DFT results

Crystal & Symmetry & Method & Remark & Magnetic moment [Bohr magnetons per atom] \\
\hline
CaBa$_2$H$_6$ & P$\bar{6}$2m & DFT-r2SCAN & - & 0.0 \\
MoTiS & P4/nmm & DFT-r2SCAN & - & 0.0 \\
LaIr2Ge2 & P4/nmm & DFT-r2SCAN & - & 0.0 \\
Na$_2$SO$_3$ (sodium sulfite) & P$\bar{3}$ & DFT-r2SCAN & - & 0.0 \\
B$_4$O$_5$S & P2$_1$/m & r2SCAN+rVV10 & - & 0.0 \\
SrZnCl4 & I41/a & DFT-r2SCAN & - & 0.0 \\
half-Heusler SnRhNb & - & DFT-r2SCAN & - & 0.0 \\
VMoO5 & Cm & r2SCAN+U & the magnetic order is undecided & 0.1 \\